Task: estimate the DFT (PBEsol) result for orthorhombic W2GeSiO8 [Cmm2].
Answer: volume 10 Å³ per atom

Task: estimate the DFT (PBEsol) result for MoWN2 [P-6m2] (P-6m2 order with 25% unlike pairs).
Answer: volume 10 Å³ per atom

Task: estimate the SCAN result for rhombohedral Na2BiSbO6 [R3] (+1% equibiaxial strain in (0001)).
Answer: volume 14 Å³ per atom

Q: What does revPBE give for rhombohedral TaNbFe4In2 [R-3m] (+2.4% equibiaxial strain in (0001))?
A: The volume is 15 Å³ per atom.

Q: What does DFT (PBEsol) give for orthorhombic Sn3Ge3Se3TeS2 [Amm2] (under an applied pressure of 1 GPa)?
A: The volume is 24 Å³ per atom.

Task: estimate the PBE+D3(BJ) result for SnZrGe2Se8 [Pmm2] (at 8 GPa).
Answer: volume 21 Å³ per atom

Q: What does MACE-MPA-0 (machine-learned potential) give for cubic SrIn [Pm-3m]?
A: The volume is 34 Å³ per atom.

Q: What does AM05 give for rhombohedral ordered CdS0.5Te0.5 [R3m]?
A: The volume is 30 Å³ per atom.